Computed values

[HSE] diamond cubic Si [#227], substitutional Zn complexed with substitutional Ge (ZnSi–GeSi), charge +1, spin 3/2, about C3v symmetry, nucleus: Ge with 3 Si at 2.39 Å and 1 Zn at 2.49 Å, part of the defect, 2.49 Å from the atom with the most spin (remark: the ground state is unsure; probably depends on the cell's size; sensitive to the k-mesh): site spin magnetisation (Voronoi-cell integration) = 0.261 electrons, integrated s spin density inside the atomic PAW sphere = 0.010 electrons, PAW-sphere p spin population of the atom = 0.152 electrons, d contribution to the site's PAW-sphere spin magnetisation = 0.005 electrons